Simulation summary

compound; case; theory; remark; result
IrF₆* → IrF₅* + F* on Ir(211) precovered with 6.4 CH₃/nm²; in-plane cell area 1.09 nm²; harmonic transition-state theory on RPBE//rev-vdW-DF2; may be too fast, as any rise to the separated fragments isn't counted; "log10 of the forward rate constant in s⁻¹ (200 °C) 6.2; log10 of the forward rate constant in s⁻¹ (300 °C) 7.3; log10 of the forward rate constant in s⁻¹ (400 °C) 8.1; log10 of the reaction probability per collision from the gas (300 °C, if the layer doesn't block it) -3.9"
amorphous As2Se3; one triplet O2 molecule, at one cell's lowest site, centred 2.81 Å from the nearest atom of the undisturbed glass, closest contact O to Se 3.37 Å; r²SCAN on r²SCAN+rVV10 geometries; "not checked against measurements; a learned potential made the glass; the search can miss sites where the gas takes an electron or reacts"; solution energy (from the free gas, negative if bound) 0.01 eV
Ge; C on a lattice site paired with As on a lattice site, at the measured lattice, charge -1, C3v symmetry, local vibrational mode: the only one, 2-fold degenerate; DFT (r2SCAN); "the cell may be too small; may depend on the cell's size and k-points"; "share of the mode's kinetic energy (on the defect's C) 0.93; share of the mode's kinetic energy (on a Ge 1.96 Å from the defect's C, the highest in share of 3 such) 0.02; share of the mode's kinetic energy (on a Ge 1.96 Å from the defect's C, the 2nd highest in share of 3 such) 0.02; share of the mode's kinetic energy (on a Ge 1.96 Å from the defect's C, the 3rd highest in share of 3 such) 0.02"
amorphous indium gallium zinc oxide with an atomic ratio of In:Ga:Zn = 2:1:3; O atom (neighbours In at 2.03 Å (which has 6 O), In at 2.19 Å (6 O), In at 2.20 Å (6 O), In at 2.35 Å (5 O)), defect-free, melt-quenched sample 2, broadened by 1 eV, energy scale aligned to the experimental peak of ZnO; r²SCAN with half a core hole; "such values missed their lab check; a learned potential made the glass"; "onset of the O K-edge absorption (where the cross-section reaches 0.25 Mb) 531.51 eV; centroid of the O K-edge absorption (over 528 to 548 eV) 538.38 eV; peak energy of the O K-edge absorption (1st of 3 peaks) 533.3 eV; peak energy of the O K-edge absorption (2nd of 3 peaks) 536.8 eV; peak energy of the O K-edge absorption (3rd of 3 peaks) 540.2 eV"